Computed values

formula, case, theory, remark, result
otherwise clean GaP(110), "reaction AsH3(g) + CH3* → AsH2* + CH4(g) (exchange with a surface group; the molecule's H atom bonds to the surface group's C atom, and the rest of the molecule stays on the surface) at a surface Ga atom, a neighbouring P bears H, 1.25 nm² cell", RPBE//r2SCAN+rVV10, not checked against measurements, energy change on reactant adsorption (adsorbed minus separated) -0.13 eV; reaction energy from separated reactants to separated products -0.82 eV; ΔE_rxn from separated reactants to products still adsorbed on the surface -0.63 eV; energy change on desorption of the product molecule (adsorbed → gas) -0.18 eV
(101) surface of α-cristobalite SiO2 with 4.9 Q³ silanols per nm², "reaction O-H* + SiH2(NMe2)2 → O-SiH2(NMe2)* + HNMe2 (first ligand exchange), calculated in a cell of 1.63 square nanometers", rev-vdW-DF2//r2SCAN+rVV10, not checked against measurements, "energy change on reactant adsorption (adsorbed minus separated) -0.91 eV; reaction energy ΔE at the best site sampled, with reactants and products at infinite separation -0.98 eV"
LiF(100), "ligand transfer F* + ZrCl4 → Cl* + ZrFCl3, which hands Cl to a top Li atom (originally bonded to 5 F), 1.18 nm² cell", RPBE//r2SCAN+rVV10, not checked against measurements, energy of adsorption before the reaction step (negative if bound) 0.04 eV; reaction energy from the separated reactants to the separated products 0.21 eV
pristine Al(111) surface, "reaction TiCl4 → TiCl3* + Cl* (dissociative adsorption), cell cross-section 1.10 nm² parallel to the surface", rev-vdW-DF2//r2SCAN+rVV10, not checked against measurements; a structure isn't fully relaxed, "energy of adsorption before reaction, with negative values for bound states -1.17 eV"
clean InP(001)-2×4 with mixed dimers, "reaction Bi(CH3)3(g) → Bi(CH3)2* + CH3* (dissociative adsorption; Bi(CH3)2 goes to the In atom and CH3 to the P atom) at the two atoms of one dimer (bare In and bare P), 2.77 nm² cell", HSE06-D3(BJ)//r2SCAN+rVV10, not checked against measurements, energy change on reactant adsorption (adsorbed minus separated) -0.78 eV; ΔE from reactants at infinite separation to product -1.56 eV
"Ge(100)-(2×1) with 0.5 ML SH and 0.5 ML H, one of each per dimer, every SH on the same side of the dimer row", "reaction S-H* + SiH3(NiPr2) → S-SiH3* + HNiPr2 (first ligand exchange), cell cross-section 1.28 nm² parallel to the surface", r2SCAN+rVV10, not checked against measurements, "energy of adsorption before reaction, with negative values for bound states -0.53 eV; reaction energy from separated reactants to separated products -0.51 eV; reaction energy to the adsorbed product state, referenced to the separated reactants, before desorption -0.95 eV; energy needed to release the adsorbed product into the gas phase 0.44 eV"
GaN(0001) with 0.75 ML F (relative to top-layer Ga), "ligand transfer F* + SiCl2(CH3)2 → Cl* + SiFCl(CH3)2, which hands Cl to a top Ga atom (originally bonded to 3 N and 3 F), simulation cell with a 1.40 nm² cross-section parallel to the surface", HSE06-D3(BJ)//r2SCAN+rVV10, not checked against measurements; other bonds change too; the polar slab has an unscreened field, "energy of adsorption before the reaction step (negative if bound) -1.77 eV; reaction energy from the separated reactants to the separated products -0.79 eV; reaction energy to the adsorbed products, referenced to the separated reactants, excluding desorption -2.21 eV; energy of the desorbed gaseous product relative to its adsorbed state 1.43 eV"
unpassivated clean InAs(110) surface, "reaction Te(C2H5)2(g) → TeC2H5* + C2H5* (dissociative adsorption; TeC2H5 goes to the In atom and C2H5 to the As atom) at two bonded surface atoms (bare In and bare As), cell cross-section 1.57 nm² parallel to the surface", rev-vdW-DF2//r2SCAN+rVV10, not checked against measurements, "energy of adsorption before reaction, with negative values for bound states -1.20 eV; overall reaction energy, from the separated reactants to the product -1.33 eV"